First-principles data

Task: estimate the DFT (r2SCAN) result for Mg4HgCd3Zn4As8 (C2/c).
Answer: bulk modulus K 54 GPa

Q: What does DFT (r2SCAN) give for MnGe2O6 (P42/mnm)?
A: The bulk modulus K is 253 GPa.